Task: estimate the HSE06-D3(BJ)//r2SCAN+rVV10 result for the reaction Hf* + F* + Hdmae(g) → Hf(dmae)* + HF(g) (dmae = 2-dimethylaminoethoxide) at a top Hf atom (originally bonded to 6 F) on HfF4(100) (1.52 nm² cell) (remark: not checked against measurements).
Answer: reaction energy of the ligand's uptake -1.14 eV

Q: What does HSE give for the $\mathrm{Sn_{Sb}}$ defect in cubic ordered AlSb$_{0.75}$As$_{0.25}$ (P-43m) (ordered alloy)?
A: The distance from the Sn atom to its nearest neighbour, Al (charge +1) is 2.66 Å, the displacement of the Sn atom from the lattice site (charge +1) is 0.11 Å, the distance from the Sn atom to its nearest neighbour, Al (charge 0) is 2.65 Å and the displacement of the Sn atom from the lattice site (charge 0) is 0.04 Å.

Task: estimate the PBEsol ΔSCF on r2SCAN+rVV10 geometries result for an O atom (in a molecule with no bond to the surface; bonded to H and C; accepting an H bond from N, donating an H bond to N) of intact adsorbed MeOH on a-Si$_{3}$N$_{4}$ surface at coverages of 4.3 nm⁻² for NH$_{2}$ and 4.3 nm⁻² for NH (areal coverage of 0.86 per square nanometer) (remark: its lab check passed, but had no case like this; one small patch, and a learned potential made the glass; the surface is metastable, as it has a lower form).
Answer: core-level O 1s binding energy (from the vacuum level of the adsorbate-free surface, calibrated to one measured line) 536.49 eV

Task: estimate the r2SCAN+rVV10 result for the reaction SiF4(g) → SiF3* + F* (dissociative adsorption; SiF3 goes to the Si atom and F to the C atom) at an atom of a step's edge and the lower terrace's nearest (bare Si and bare C) on stepped 4H-SiC(000-1) surface with bilayer steps, H-terminated except at the reaction site (cell cross-section 2.62 nm² parallel to the surface).
Answer: Bader charge of the reacting C atom at the transition state -2.05 e and Bader charge of the reacting F atom at the transition state -0.85 e

Task: estimate the harmonic transition-state theory on RPBE//rev-vdW-DF2 result for the reaction Ru(Cp)* + O* → Ru(cyclo[CCHCHCHCH])* + OH* on Ru(10-11) (remark: an adsorbate's ring lies on the surface, and has nearly left its metal).
Answer: log10 of the backward rate constant in s⁻¹ (300 °C, per site at unit coverages) 6.4

Q: What does LAK on r2SCAN geometries give for a Ga atom (bonded to 5 O at 1.87 to 2.01 Å) in amorphous In-Ga-Zn oxide (In:Ga:Zn = 2:1:2) (defect-free, quenched sample 7) (remark: such values missed their lab check; a learned potential made the glass)?
A: The quadrupole coupling C_Q of ⁷¹Ga is 12.0 MHz.

Task: estimate the HSE06 ΔSCF on r2SCAN geometries result for an O atom (neighbours Ga at 1.81 Å (which has 4 O), Ga at 1.82 Å (4 O), Zn at 2.10 Å (4 O); 2.58 Å from the defect) at interstitial H (charge -1; as H on metal; nearest metals Zn at 1.7 Å, Zn at 1.7 Å, Ga at 3.1 Å, Ga at 3.2 Å and Ga at 3.4 Å) in amorphous GaZnO_x (Ga/Zn = 1/1) (remark: not checked against measurements; a learned potential made the glass; usually not the lowest form at this charge; without the cell's charged background, about 0.2 eV higher per unit of positive charge).
Answer: core-level O 1s binding-energy shift (relative to its element's mean in the defect-free film) -0.28 eV

Task: estimate the LAK on r2SCAN geometries result for a Zn atom (bonded to 4 O at 1.94 to 2.10 Å) in amorphous multicomponent oxide with In, Ga and Zn cations in a mole ratio of 1:3:6 (no defects, quench #6) (remark: such values missed their lab check; a learned potential made the glass; the sign means little, as η is near 1).
Answer: quadrupole coupling C_Q of ⁶⁷Zn -14.9 MHz

Task: estimate the HSE result for the $\mathrm{Ti_{Zr}}$-$\mathrm{F_{O}}$ complex in m-ZrO$_{2}$ (charge -1, spin 1, on the O site with 3 Zr at a mean 2.09 Å, about C1 symmetry, nucleus: O with 2 Zr at 1.99 to 2.07 Å and 1 Ti at 2.14 Å, 2.14 Å from the atom with the most spin).
Answer: principal ¹⁷O hyperfine value (smallest in size) 2.93 MHz, principal ¹⁷O hyperfine value (middle in size) 3.64 MHz, principal ¹⁷O hyperfine value (largest in size) 4.41 MHz and core-polarization part of the isotropic ¹⁷O hyperfine coupling -0.07 MHz

Q: What does r²SCAN give for interstitial V in amorphous Ru$_{70}$Ta$_{30}$ (geometry-optimized from the largest cavities, site average) (remark: a learned potential made the glass)?
A: The Bader charge of V (at the easiest hop's saddle) is 0.92 e, the Bader volume of V (at the easiest hop's saddle) is 9.9 Å³, the magnetic moment of V (at the easiest hop's saddle) is 0 μB and the distance from V to its nearest atom (at the easiest hop's saddle) is 2.28 Å.

Q: What does r²SCAN give for an extra Sn atom in amorphous LaAlO3 (charge +2, mean over cells' lowest sites) (remark: this method missed its lab check; a learned potential made the glass)?
A: The distance from Sn to its nearest atom is 2.05 Å.

Q: What does r²SCAN give for the (110) cubic LiF surface (Fm-3m) (Li site 1.40 Å under the highest surface atom, stepped slab, 15.5 Å thick, 3.99 × 5.64 Å² cell)?
A: The Bader charge is 0.91 e and the shortest Li-F distance is 1.915 Å.

Q: What does PBEsol on HSE06 geometries give for an O vacancy (charge -2; 0.5 Å into the amorphous HfO2 from the interface; nearest its centre are Al at 1.7 Å, Hf at 1.8 Å and Hf at 2.3 Å) in a stack of all-amorphous HfO$_{2}$-on-Al$_{2}$O$_{3}$ stack (remark: atoms' shifts narrowly missed their lab check; one small model of the interface; includes a wider rearrangement of the stack)?
A: The initial-state Hf 4f binding-energy shift caused by the defect (one atom 2.6 Å from the defect's centre) is -0.67 eV, the initial-state O 1s binding-energy shift caused by the defect (one atom 2.6 Å from the defect's centre) is -0.03 eV, the initial-state O 1s binding-energy shift caused by the defect (one atom 2.7 Å from the defect's centre) is -0.07 eV, the initial-state O 1s binding-energy shift caused by the defect (one atom 2.8 Å from the defect's centre) is 0.38 eV, the initial-state Hf 4f binding-energy shift caused by the defect (one atom 2.9 Å from the defect's centre) is 0.00 eV and the initial-state O 1s binding-energy shift caused by the defect (one atom 3.0 Å from the defect's centre) is 0.00 eV.

Q: What does G0W0@ωB97X-D3(BJ)//ωB97X-D3(BJ) give for gaseous GaOBr (name: bromooxogallium) (remark: not checked against measurements)?
A: The binding energy of occupied level 2 (counted from the highest, with levels of like energy grouped) is 11.9 eV, the binding energy of occupied level 3 (counted from the highest, with levels of like energy grouped) is 12.5 eV, the binding energy of occupied level 4 (counted from the highest, with levels of like energy grouped) is 15.2 eV, the binding energy of occupied level 5 (counted from the highest, with levels of like energy grouped) is 25.3 eV, the binding energy of occupied level 6 (counted from the highest, with levels of like energy grouped) is 25.7 eV and the binding energy of occupied level 7 (counted from the highest, with levels of like energy grouped) is 28.1 eV.

Task: estimate the PBE0-D3(BJ)/SMD//B3LYP-D4 result for the W–O bond-breaking reaction of WO$_{2}$(OH)-OWO$_{2}$OH (WO$_{3}$ cluster model) in water with NH$_{2}$OH as the O-nucleophile (1 M etchant, 3 more waters treated explicitly, bond from the metal to the incoming group forms first) (remark: this method missed its lab check; includes the metal's uptake of water; the metal may hold too few waters; forms with a further bridge, which can be much lower, were left out).
Answer: Gibbs energy of the reactant complex relative to the separated reactants (25 °C) -56.6 kJ/mol, Gibbs energy of the first transition state relative to the separated reactants (W-O forms and H transfer, 25 °C) -27.7 kJ/mol, Gibbs energy of the intermediate relative to the separated reactants (with the bond whole and a new group other than water on the metal, 25 °C) -54.5 kJ/mol, Gibbs energy of the second transition state relative to the separated reactants (W-O breaks, 25 °C) -17.1 kJ/mol and Gibbs energy of the product complex relative to the separated reactants (25 °C) -24.4 kJ/mol

Task: estimate the HISS result for an O dangling bond (backed by one Si) with added CH3 near the interface of SiO2 on Si(001) (model 2) (3.8 Å from interface 2 on the amorphous SiO$_{2}$ side) (remark: one site in one model; the site was built around H, so may be tight; a lower structure may be missing; not checked against measurements).
Answer: binding energy (positive if bound) relative to a free CH3 radical (charge 0 before and after) 3.50 eV